Simulation summary

| Crystal | Symmetry | System | Method | Result |
|---|---|---|---|---|
| ordered PtSi₀.₂₅Ge₀.₇₅ | Pm | - | r²SCAN | mean atomic volume 16.1 Å³ per atom |
| beta-Al2TiO5 | Cmcm | +2% uniaxial strain along [001], other dimensions held | GGA-PBEsol | reciprocal of the direction-averaged inverse hole effective mass 1.067 mₑ; strain energy per atom 3.373 meV atom⁻¹; uniaxial normal stress (compression negative) 5.571 GPa |